{"formula": "cubic NiAl", "sg": "Pm-3m", "case": "freestanding nanowire (growth direction [110], diameter 1.46 nm), 58 atoms per repeat, as Al29Ni29, 300 K, current along the wire, by projection on atomic spheres", "xc": "DFT-r2SCAN", "remark": "a slightly lower magnetic state may exist", "relative contribution of under-coordinated atoms to the ballistic conductance [%]": 62.0}
{"formula": "CuAl2", "sg": "I4/mcm", "case": "free-standing 0.75 nm thick (101) film, 12 atomic layers, both faces Al-terminated and cut 0.34 Å above the next Cu layer, with 4.3 H atoms/nm² adsorbed in an ordered layer on the top face, 300 K, current along [1-1-1], by projection on atomic spheres", "xc": "DFT-r2SCAN", "layer-resolved ballistic conductance fraction (layer 12 from the top, Al plane) [%]": 6.8}
{"formula": "NiSi", "sg": "Pnma", "case": "free-standing 2.34 nm thick (010) film, 14 atomic layers, 300 K, current along [100], by projection on atomic spheres", "xc": "DFT-r2SCAN", "layer-resolved ballistic conductance fraction (layer 1 from the top, mixed Ni–Si plane) [%]": 9.6, "layer-resolved ballistic conductance fraction (layer 2 from the top, mixed Ni–Si plane) [%]": 6.9, "layer-resolved ballistic conductance fraction (layer 3 from the top, mixed Ni–Si plane) [%]": 6.5, "layer-resolved ballistic conductance fraction (layer 4 from the top, mixed Ni–Si plane) [%]": 6.6, "layer-resolved ballistic conductance fraction (layer 5 from the top, mixed Ni–Si plane) [%]": 6.6, "layer-resolved ballistic conductance fraction (layer 6 from the top, mixed Ni–Si plane) [%]": 6.7}